DFT results

GGA-PBEsol run on CaCu5-type LaNi5 [P6/mmm] finished: formation energy = -0.25 eV/atom; vs measured: formation enthalpy -158.9 kJ/mol (CaCu5 type)
revPBE run on KMnS2 [C2/c] finished: largest spin moment on one atom = 1.792 μB